First-principles data

Compound  Symmetry  Case  Theory  Remark  Result
periodically repeated stack of (100)-oriented TiO2 and SnO2 layers on a common anatase lattice  -  2 and 1 cation planes in turn, stress-free, space group Imma  DFT-PBEsol  not checked against measurements  calculated bandgap 2.53 eV
gas-phase dissociation LaPhCl2⁺ (rearranged) → LaPhCl + Cl⁺  -  -  ωB97M-V//ωB97X-D3(BJ)  not checked against measurements  0 K dissociation energy 10.92 eV
a free-standing (001) film of 6 cation layers cut from polar orthorhombic (Pca21) Hf0.5Zr0.5O2  -  polar axis c, Hf and Zr in alternate planes, 1×2 cell, with 3 × (OH⁻ added on the positive face and H⁺ added on the negative face) per 53 Å² cell  r2SCAN+rVV10  not checked against measurements; includes the effect of the field from its faces' net charge; rough, as the bare film leaves this phase  E_ads per charge pair put on the faces of the bare film by taking up H2O (negative if favourable) -1.732 eV
α-quartz SiO2  P3221  Al on Si's site next to interstitial K, charge 0, C1 symmetry, atom: the defect's Al, with 4 O as neighbours  RPBE at r2SCAN's lattice  -  largest wavenumber from the one-atom partial Hessian (rest of the lattice frozen) 625 cm^-1
bare WC(0001), ending in W  -  ordered monolayer of the phosphonic acid C10H6F17O3P (R-PO(OH)2 → RPO3H* + ½ H2, R = 1H,1H,2H,2H-perfluorodecyl), grafting density 3.42 molecules/nm², 1 per simulation cell  BEEF-vdW on rev-vdW-DF2 geometries  this kind of calculation missed its lab check; such changes were mostly too negative  coating-induced work function change -0.60 eV
amorphous HfO2 with 6.7 OH per nm²  -  C atom (in C12H29N3Ta; bonded to N and 3 C) of the adsorbed product of the step O-H* + Ta(NtBu)(NEt2)3 → O-Ta(NtBu)(NEt2)2* + HNEt2, coverage 0.84 per nm²  HSE06 ΔSCF on r2SCAN+rVV10 geometries  not checked against measurements; one small patch, and a learned potential made the glass; the product may have lower forms  core-level C 1s binding-energy shift (relative to C bonded to N and 3 C in gaseous Ta(NtBu)(NEt2)3) -0.74 eV
abstraction reaction Al(C2H5)3 + CF3 → Al(C2H4)(C2H5)2 + CHF3 in the gas phase  -  -  ωB97M-V//ωB97X-D3(BJ)  -  enthalpy of reaction at 298 K -85.4 kJ/mol; molar Gibbs energy change on reaction at 100 °C and a pressure of 1 bar -82.3 kJ/mol; molar Gibbs energy change on reaction at 200 °C and a pressure of 1 bar -82.1 kJ/mol; molar Gibbs energy change on reaction at 300 °C and a pressure of 1 bar -82.2 kJ/mol; molar Gibbs energy change on reaction at 400 °C and a pressure of 1 bar -82.4 kJ/mol
MgSiO3 in the amorphous state  -  reaction Si-O + H2 → Si-H + H-O of one molecule with one Si-O bond, one site chosen for a low-lying TS, bond length 1.56 Å, attacked Si neighbors: 4 O, leaving O neighbors: 1 Si + 1 Mg, Si–O–Mg angle: 144°  rev-vdW-DF2 on r2SCAN+rVV10 geometries  barely checked against measurements; a learned potential made the glass; probably about 0.2 eV too low, to judge by coupled cluster on molecules; the search is unsure in glasses with a metal; includes the molecule's move from another atom, where it may react more easily; the attacked bond doesn't fully break  ΔE‡ relative to the molecule's lowest minimum beside the bond 1.71 eV
gaseous AsCl2(NEtMe)  -  name: dichloro(ethylmethylamino)arsine  binary-encounter-Bethe (BEB) theory on G0W0 levels//ωB97X-D3(BJ)  not checked against measurements  energy of the electron-impact ionisation cross-section maximum 70 eV
interstitial H in amorphous In-Si oxide (In:Si = 14:1)  -  152-atom sample no. 3  DFT-r2SCAN  a learned potential made the glass; not checked against measurements; the RPA puts such levels lower in energy  position of the (+1/-1) defect level below the bottom of the conduction band (energetically most favourable site for each charge, hydride centres only at -1) -1.24 eV
a-In–Ga–Zn–O with cation ratio In:Ga:Zn = 2:3:1  -  In atom (bonded to 5 O; 3.97 Å from the defect) at interstitial H (charge +1; as a hydroxyl; nearest metals Ga at 2.4 Å, Ga at 2.5 Å, Ga at 2.6 Å, In at 2.8 Å and Zn at 2.8 Å)  HSE06 on r2SCAN geometries  such values missed their lab check, which had only other elements; a learned potential made the glass  nuclear quadrupole interaction constant C_Q(¹¹⁵In) -286 MHz
amorphous Ga-Zn-O with Ga:Zn = 1:2  -  Zn atom (bonded to 4 O at 1.94 to 2.14 Å), defect-free, melt-quenched sample 4  r2SCAN with semicore states  such values missed their lab check; a learned potential made the glass  ⁶⁷Zn quadrupole coupling C_Q (eQV_zz/h) -19.0 MHz
NiSi (nickel monosilicide)  #62  interstitial-substitutional H-O pair, with O replacing Ni and displaced from the ideal lattice site,, MnP prototype, 96 atoms in the defect-free supercell  DFT-r2SCAN  not checked against measurements; may include binding to the vacancy beside O; only an order of magnitude, with no vibrational entropy  log₁₀ K_pair at 100 °C (dilute-limit equilibrium ratio of pair concentration to the product of isolated-solute concentrations, all per host atom) 6.9; log₁₀ K_pair at 400 °C (dilute-limit equilibrium ratio of pair concentration to the product of isolated-solute concentrations, all per host atom) 4.2
wurtzite BeO with 4.17% Mg on the cation sublattice  -  zero external stress, single Be46Mg2O48 SQS cell, lowest-lying free (unconstrained) switching path found, 48-f.u. cell  HSE06 on r2SCAN+rVV10 geometries  -  calculated bandgap (at the transition state) 8.72 eV
an In vacancy with added 2 H near the interface of amorphous HfO2 on amorphous In2O3  -  3.0 Å into the amorphous In2O3 from interface 1  DFT-r2SCAN  one site in one model; includes a wider rearrangement of the stack; a broken-symmetry spin state; not checked against measurements  binding energy of 2 H relative to free atoms (positive = bound), in charge state +2 before and after 8.50 eV
a-HfO2/a-In3GaZn2O8 stack  -  O atom (bonded to 3 Hf at 2.04 to 2.12 Å; 1.3 Å from the defect's centre; 5.4 Å into the amorphous HfO2 from the interface) at an O vacancy (charge +2; 5.5 Å into the amorphous HfO2 from the interface) in a stack  PBEsol ΔSCF on HSE06 geometries  atoms' shifts narrowly missed their lab check; one small model of the interface; includes a wider rearrangement of the stack; atoms move off their sites  O 1s core-level shift (CLS) referenced to the same atom in the defect-free cell 0.99 eV; initial-state part of the defect-induced O 1s BE shift (same atom, with vs. without the defect) 0.89 eV; ΔE_B^final(O 1s), screening term only, vs. the same atom without the defect 0.10 eV
amorphous Ga-Zn-O with Ga:Zn = 1:5  -  O atom (bonded to 1 Ga and 2 Zn; 2.90 Å from the defect) at an O vacancy (charge 0; the missing O was bonded to 2 Ga and 1 Zn; nearest metals Ga at 1.3 Å, Ga at 1.5 Å, Zn at 2.6 Å, Zn at 3.1 Å and Zn at 3.1 Å)  DFT-r2SCAN  not checked against measurements; a learned potential made the glass; with the core hole its sign may differ  initial-state O 1s binding energy relative to the average for oxygen in the defect-free film -0.33 eV; initial-state chemical shift of the O 1s XPS binding energy from the same atom's defect-free value -0.22 eV
clean (-111)-oriented monoclinic ZrO2 surface  -  Si atom (bonded to O and 3 C) of intact adsorbed SiMe3(OMe), θ = 0.75 nm⁻²  PBEsol ΔSCF on r2SCAN+rVV10 geometries  its lab check passed, but had no case like this; at best metastable, as a reacted form is lower  Si 2p3/2 BE (vs. E_vac of the adsorbate-free surface, one-point calibration to experiment) 106.60 eV
layered hexagonal GaN doped with 16.7 cat% In, held flat  -  ε_xx = ε_yy = +2% referred to the wurtzite phase's (0001) plane, one SQS realization, Ga40In8N48  HSE06 on r2SCAN+rVV10 geometries  not checked against measurements  valence band maximum relative to that of the wurtzite film, aligned at the anions 0.20 eV; conduction band offset (this phase's CBM minus the wurtzite film's, aligned on the anions) 0.27 eV
α-aluminum oxide  #167  N at the O position paired with Ga at the Al position, charge +2, spin 1/2, about C1 symmetry, nucleus: O with 1 N at 1.44 Å and 3 Al at 1.87 to 2.15 Å, 1.44 Å from the atom with the most spin  DFT-HSE06  -  ¹⁷O A-tensor eigenvalue of smallest magnitude 5.05 MHz; ¹⁷O A-tensor eigenvalue of intermediate magnitude 9.77 MHz; oxygen-17 hyperfine interaction tensor eigenvalue farthest from zero -36.0 MHz; core correction A_1c to the ¹⁷O Fermi-contact hyperfine coupling 8.36 MHz
C on Si's site near the interface of SiO2 on 4H-SiC(1-100)  -  1.3 Å into the 4H-SiC from interface 2, at a site bonded to 3 C + 1 O, Fermi level at the VBM of 4H-SiC, against graphite and Si  DFT-r2SCAN  one site in one model; includes a wider rearrangement of the stack; its rebonding leaves an atom further out short of a bond; not checked against measurements  formation energy (q = +2) 6.87 eV
W(NtBu)2(NMe2)2 adsorbed on bare TiN(111), ending in Ti  -  intact molecule, surface coverage 0.68 nm^-2  r2SCAN+rVV10  partly dissociated, with a bond stretched by over 18%; may include a change of the slab's magnetic state; the slab's magnetism is unchecked; the slab's magnetism is probably much exaggerated; at best metastable, as a reacted form is lower in r2SCAN+rVV10  shortest W_ads–Ti_surf bond distance 2.51 Å; shortest C_ads–Ti_surf bond distance 2.42 Å; shortest N_ads–Ti_surf bond distance 2.12 Å; shortest H_ads–Ti_surf bond distance 2.12 Å; largest-magnitude change in W-N bond length on adsorption (signed) 0.444 Å; largest-magnitude change in C-N bond length on adsorption (signed) 0.091 Å
aqueous Ga-N bond-breaking reaction between H3PO4 and the [Ga(OH)3-NH2]⁻ cluster model of GaN in caustic solution  -  extra explicit waters: 3, etchant: 1 M, path: new group binds to the metal first  PBE0-D3(BJ)/SMD//B3LYP-D4  this method missed its lab check; the change with temperature is unreliable; the metal has fewer neighbors than in many solids, so may react far more easily than its film; the metal may hold too few waters; ωB97M-V's barriers on metals are below measured ones  log10(k_Eyring/s⁻¹) per bond at 80 °C with 1 mol/L etchant 7.7; log10(k_Eyring/s⁻¹) per bond at 160 °C with 1 mol/L etchant 8.8
a-In–Ga–Zn–O with cation ratio In:Ga:Zn = 1:3:2  -  O atom (bonded to 1 Ga and 3 Zn; 2.87 Å from the defect) at interstitial H (charge -1; as a hydroxyl; nearest metals Ga at 2.4 Å, Zn at 2.5 Å, In at 2.6 Å, Zn at 2.8 Å and Zn at 2.8 Å)  LAK on r2SCAN geometries  such values missed their lab check; a learned potential made the glass; metals trap two of the electrons, and in HSE06 such forms are almost never as stable as charge +1  ¹⁷O quadrupole coupling C_Q (eQV_zz/h) 2.19 MHz